r2SCAN ΔSCF on r2SCAN+rVV10 geometries gives a surface Ta atom (bonded to 5 N, and to Cl of the adsorbate; 0.6 Å below the adsorbate-free surface's top heavy atom; one of 5 alike) beside intact adsorbed Si2Cl6 on distorted cubic TaN(100) without adsorbates (surface coverage 0.65 nm⁻²) (remark: its lab check passed, but had no case like this; the thin slab distorts; the surface is metastable, as it has a lower form; partly dissociated, with a bond stretched by over 18%; the slab is probably too thin, so it may be 0.4 eV off) a core-level Ta 4f7/2 binding-energy shift (relative to the substrate's own line) of -0.03 eV, an initial-state part of the Ta 4f7/2 shift (relative to the substrate's own line) of -0.11 eV and a final-state (screening) part of the Ta 4f7/2 shift (relative to the substrate's own line) of 0.08 eV.